Zn2SnO4 (P4122), Ce on Sn's site by DD-RSH-CAM (remark: this charge state isn't settled) → nearest-neighbour Ce–O distance, charge state +2 2.13 angstrom, Ce displacement from the ideal lattice site, charge state +2 0.25 angstrom, nearest-neighbour Ce–O distance, charge state 0 2.12 angstrom, Ce displacement from the ideal lattice site, charge state 0 0.13 angstrom